Formula; Space group; Case; Theory; Remark; Result
LaPd4Ag2; I4/mmm, #139; Cu atom occupying an Ag lattice site, 1 of 8 replaced; r²SCAN; -; DOS near E_F (about ±0.4 eV) 0.371 states/eV per atom
ordered LiTe0.5S1.5(001); P21/c, #14; d_slab = 7.7 Å; HSE06; -; conduction band minimum below the vacuum level 4.2 eV
Pb2Sb2O4ICl; Amm2; -; r2SCAN+rVV10; -; formation energy -1.4 eV/atom
CdHgZn6Se8; Cm, #8; -; GGA-PBEsol; -; electron band mass 0.06 m_e
Sc4C2Bi; R-3m; Ge substituting for Bi, 1 in 4; PET-MAD-S 1.6 (machine-learned potential); -; ΔE_sub 0.0 eV
Zr2TiPd3GeSi2; Imm2; -; GGA-PBEsol; doubtful; electron band mass 0.79 m_e
Hf2Zr2S3Se5; P1, #1; neutral vacancy on the S sublattice (site 2 of 3), supercell size: 48 atoms; optB88-vdW; doubtful: the moment doesn't fit the electron count, so bands are partly filled on this k-mesh; "total spin moment per cell 1.016 μB; highest spin moment of any atom 0.251 μB"
Ba2Bi2Se5; P-3m1, #164; As atom occupying a Se lattice site (next to 3 Bi), 1 of 20 replaced; r2SCAN+D3(BJ); -; "total spin moment per cell 1 μB; highest spin moment of any atom 0.446 μB"